CdS [F-43m], in tension along [110], other stresses relaxed | r²SCAN | transverse strain (perpendicular to the load and to [001], at 15% tensile strain): 2.3 % | transverse strain (perpendicular to the load and to [001], at 17.5% tensile strain): 2.5 % | transverse strain (perpendicular to the load and to [001], at 20% tensile strain): 2.5 % | transverse strain (perpendicular to the load and to [001], at 22.5% tensile strain): 1.6 %
CuAl2 [I4/mcm], C16 structure, in tension along [100], other stresses relaxed | r²SCAN | transverse strain (along [010], at 1% tensile strain): -0.3 % | transverse strain (along [010], at 2.5% tensile strain): -0.7 % | transverse strain (along [010], at 5% tensile strain): -1.6 % | transverse strain (along [010], at 7.5% tensile strain): -2.5 % | transverse strain (along [010], at 8.1% tensile strain): -2.9 % | transverse strain (along [010], at 8.8% tensile strain): -3.4 %
rhodium [Fm-3m], under uniaxial tension along [211], all other stress components relaxed | r²SCAN (remark: run without spin, though a magnetic state lies lower at the highest stress; past the first instability in r2SCAN) | transverse strain (along [01-1], at 10% tensile strain): -2.1 % | transverse strain (along [01-1], at 12.5% tensile strain): -2.5 % | transverse strain (along [01-1], at 15% tensile strain): -3.0 % | transverse strain (along [01-1], at 17.5% tensile strain): -3.4 %
magnesium fluoride [P42/mnm], rutile-type, [001] uniaxial tension, all other stress components relaxed | r²SCAN | transverse strain (perpendicular to the load and to [100], at 15% tensile strain): -3.5 % | transverse strain (perpendicular to the load and to [100], at 17.5% tensile strain): -4.0 %